{"formula": "reaction Ru(PhEt)(chd)* → Ru(cyclo[CH2CHCHCHCHCH])(PhEt)* + H* on Ru(0001) precovered with 5.0 H per nm²", "case": "1.59 nm² cell, PhEt: ethylbenzene, chd: 1,3-cyclohexadiene", "xc": "rev-vdW-DF2", "remark": "this method missed its lab check on clean surfaces' barriers; the search may have missed a lower arrangement of the layer", "energy barrier for the surface reaction from the adsorbed initial state [eV]": 1.21, "ΔETS relative to the clean surface (gas-phase reference for both) [eV]": 0.11}
{"formula": "reaction Mo((CH3)3CN)2(N(CH3)2)2* → Mo((CH3)3CN)(N(CH3)2)2* + (CH3)3CN* on Mo(110) precovered with 2.3 (CH3)3CN per nm²", "case": "slab area 1.75 × 10⁻¹⁴ cm² per cell", "xc": "optB88-vdW//rev-vdW-DF2", "remark": "the same calculation in rev-vdW-DF2 missed its lab check on clean surfaces' barriers", "energy barrier for the surface reaction from the adsorbed initial state [eV]": 0.78, "transition-state energy relative to the gas-phase reactant [eV]": -0.94, "ΔETS relative to the clean surface (gas-phase reference for both) [eV]": 3.30}
{"formula": "breakdown of CH3N(C)CH already adsorbed on rhodium (111) into CH3NC* and CH*", "xc": "r2SCAN+rVV10//rev-vdW-DF2", "remark": "the same calculation in rev-vdW-DF2 missed its lab check; the slab's lower magnetic state isn't used", "energy barrier for the surface reaction from the adsorbed initial state [eV]": 0.51}